DFT results

## YCu (Pm-3m)
WC results
density of states within about 0.2 eV of the Fermi level: 0.597 states/eV per atom
mean Fermi velocity: 5.729 10⁵ m/s

## titanium monosilicide (TiSi), (010) thin film, about 9 Å thick, with copper in place of the outermost silicon
DFT (PBE) results
mean distance to the nearest neighbour: 2.469 Å
height between the outermost atoms: 7.526 Å
distance from a replaced site to the nearest atom of the rest of the film: 2.417 Å

## tetragonal HfZrSi₂O₈ (I4̄m2, No. 119), neutral O self-interstitial (Oᵢ), 36-atom host supercell
DFT (PBEsol) results
largest shift of a host atom: 0.730 Å

## chalcopyrite CuAlS2 (I-42d), (110) surface, 7.4 Å film
r2SCAN meta-GGA results
ionization energy: 5.62 eV